Formula  Space group  Method  Result
tetragonal ordered K2OsTa0.5Nb0.5O6  I4_1/amd  HSE06+D3  net magnetic moment 0.00 μB/atom
orthorhombic Ge1 O6 Si2  I2_12_12_1  DFT (r2SCAN)  density 2.75 g/cm³; energy above competing phases 36 meV/atom; cohesive energy 5.95 eV/atom
monoclinic H7 N1 Si2  P2_1  r²SCAN+D4  volume 11.3 Å³/atom
rhombohedral Te4 Ti3  R-3m  r²SCAN+rVV10  density 6.15 g/cm³; energy above competing phases 88 meV/atom; cohesive energy 4.32 eV/atom; states at Fermi level 0.56 per eV per atom
orthorhombic As4 Mn1 Si2 Zn1  Pmc2_1  DFT (r2SCAN)  volume 21.9 Å³/atom
hexagonal Al1 Ba2 Si3  P6/mmm  DFT (r2SCAN)  formation energy -0.45 eV/atom
tetragonal Ni1 Pd2  I4/mcm  DFT-PBE  largest atomic moment 0.90 μB; magnetisation 0.36 T; size of the spin polarisation at Fermi level 79 %; lead of parallel spins over the best other order 29 meV per magnetic atom
orthorhombic Mg1 Ni2 Rb2 Se4  Fmmm  r²SCAN+rVV10  net magnetic moment 0.00 μB/atom